DFT results

Within r2SCAN+U, tetragonal Co2NiO4 [No. 91] is found to have a Bader partial charge averaged over Ni sites of 1.42 e, a Bader partial charge averaged over Co sites of 1.46 e and a Bader partial charge averaged over O sites of -1.09 e. Within r²SCAN, monoclinic CoHf3Te [No. 11] is found to have an electron occupation of the 5p subshell per tellurium atom of 4.3 and a normalized first moment of the occupied Te 5p projected density of states about EF of -4.95 eV. tetragonal AuCu2Sc3 [No. 123] was studied in r²SCAN, where its ε1 at 633 nm equals -3.2 and its optical dielectric constant (imaginary part, 633 nm) equals 6.4. tetragonal Al4V2Sc [No. 139] was studied in r²SCAN, where its unscreened Drude plasma energy equals 2.79 eV, its lowest unscreened intraband plasma energy over electric-field directions equals 1.86 eV, its lowest plasmon frequency equals 16.26 eV, its percentage of solar radiation absorbed by an opaque slab equals 48 %, its T_vis of a 10 nm film equals 18 % and its spectral width of the indefinite-permittivity range equals 0.00 eV. Within HSE06, monoclinic PuRb2F7 [No. 15] is found to have a computed min. direct gap of 3.26 eV. Within r2SCAN+rVV10, hexagonal CuBaAs [No. 194] is found to have a C11 of 121 GPa, a C12 of 31.9 GPa, a C13 of 35.7 GPa, a C33 of 95.4 GPa and a C44 of 37.2 GPa. Within r²SCAN, orthorhombic Pd6RhMg5 [No. 71] is found to have a ρλ product along the least favorable axis of 21.8 ×10⁻¹⁶ Ω m². orthorhombic Ir2Ni2W3 [No. 65] was studied in r²SCAN, where its V/N equals 13.7 Å3/atom.